DFT results

V2WSiC4 (P3m1)
functional: DFT (PBEsol)
enthalpy of formation: 0.18 eV/atom

LuLiTe2 (R-3m)
functional: DFT (PBEsol)
Debye temperature (elastic): 207.1 K

CuMgBa2 (R3m)
functional: MACE-MPA-0 (machine-learned potential)
volume per atom: 41.7 Å^3/atom

CO2 (P42/mnm), under an applied pressure of 4 GPa
functional: rVV10
computed E_gap: 6.36 eV

Zr2PtS3Te3 (Cm)
functional: r2SCAN+D3(BJ)
calculated density: 6.293 g/cm³
average nearest-neighbour interatomic distance: 2.584 angstrom
a: 18.82 angstrom
b: 3.798 angstrom
c lattice constant: 6.358 angstrom
β (conventional cell): 96.03 degrees

Hf3Co6Al2In (Immm)
functional: DFT (r2SCAN)
volume per atom: 14.0 Å^3/atom

Ti2PbSnO6 (I4mm)
functional: DFT (LDA)
computed E_gap: 1.09 eV

RuYNaH6 (F-43m)
functional: hybrid DFT (HSE06)
remark: doubtful
harmonic mean of the directional hole effective masses: 6.416 m0

Hf3CO2 (I4/mmm), lattice fixed to that of Hf3CN2
functional: DFT (r2SCAN)
computed E_gap: 0.00 eV

Hf3ZrS2 (P-3m1)
functional: PET-OMat-S (machine-learned potential)
Debye temperature (elastic): 318.5 K

4H-SiC (P63mc), at 5 GPa
functional: PET-OMAD-S (machine-learned potential)
direction-averaged lattice contribution to the thermal conductivity at room temperature: 493.5 W m⁻¹ K⁻¹
lattice thermal conductivity κ⊥ (normal to c) at room temperature: 534.8 W m⁻¹ K⁻¹
lattice thermal conductivity parallel to c (300 K): 411.0 W m⁻¹ K⁻¹
Tr(κL)/3 at room temperature with zero isotopic mass variance: 559.9 W m⁻¹ K⁻¹
experiment: SiC (4H, P63mc): thermal conductivity 4.8 W/(cm K), or 480 W/(m K) (single crystal, 5e+15 carriers per cm³, in the basal plane, 298 K, n-type, steady-state temperature difference); SiC (4H, P63mc) at ambient pressure: thermal conductivity 4.9 W/(cm K) (300 K), thermal conductivity 345 W/(m K) (single crystal, along c, 300 K, semi-insulating)

Y2BaO4 (Cmcm)
functional: DFT (PBEsol)
conduction-band effective mass: 0.60 m0